Calculated properties

compound  system  functional  remark  result
Al/Ni-terminated NiAl(110) with adsorbed CH3C(CH)NCHCHNC(CH3)CH3  -  rev-vdW-DF2  -  net charge of the adsorbed species by Bader analysis -1.53 e; ΔΦ upon adsorption (1 adsorbate per 1.64 nm²) -1.28 eV; harmonic ν_max of the adsorbate 3051 cm⁻¹
wurtzite-type GaN with indium substituted on 33.3% of the cation sites  (0001) film, biaxial strain ε = +1%, one quasi-random cation arrangement in a Ga32In16N48 cell  DFT-r2SCAN  not checked against measurements  longitudinal sound velocity v_33^D 7.03 km s⁻¹